beta-K2SO4-type barium orthosilicate by DFT (r2SCAN) => elastic modulus c<sub>11</sub> 165 GPa, elastic modulus c<sub>12</sub> 56.5 GPa, elastic modulus c<sub>13</sub> 54.7 GPa, elastic modulus c<sub>22</sub> 128 GPa, elastic modulus c<sub>23</sub> 47.1 GPa, elastic modulus c<sub>33</sub> 120 GPa
orthorhombic SnVO<sub>4</sub> (Cmmm) by r2SCAN+U => elastic modulus c<sub>11</sub> 492 GPa, elastic modulus c<sub>12</sub> 25.0 GPa, elastic modulus c<sub>13</sub> 185 GPa, elastic modulus c<sub>22</sub> 462 GPa, elastic modulus c<sub>23</sub> 151 GPa, elastic modulus c<sub>33</sub> 452 GPa
triclinic BaLaCuRuO<sub>6</sub> (P1) by DFT (r2SCAN) => elastic modulus c<sub>44</sub> 60.5 GPa, elastic modulus c<sub>55</sub> 48.0 GPa, elastic modulus c<sub>66</sub> 61.3 GPa, elastic modulus c<sub>14</sub> -0.1 GPa, elastic modulus c<sub>15</sub> -15.2 GPa, elastic modulus c<sub>16</sub> 0.0 GPa
CsPrCdSe3 (Cmcm) by r2SCAN+rVV10 => elastic modulus c<sub>44</sub> 7.2 GPa, elastic modulus c<sub>55</sub> 22.1 GPa, elastic modulus c<sub>66</sub> 16.2 GPa